DFT results

Formula  System  Functional  Remark  ²H quadrupole coupling C_Q (eQV_zz/h) [MHz]  Quadrupole asymmetry parameter η
amorphous InGaZnO4 (cooled at 270 K/ps)  H atom (of a hydroxyl; nearest O at 0.975 and 2.48 Å; its O has Ga at 1.93 Å (which has 4 O), In at 2.35 Å (6 O)) at interstitial H (charge +1; as a hydroxyl; nearest metals Ga at 2.4 Å, In at 2.6 Å, In at 2.8 Å, Zn at 2.9 Å and Ga at 3.1 Å)  HSE06 on r2SCAN geometries  such values missed their lab check, which had only other elements; a learned potential made the glass  0.275  0.02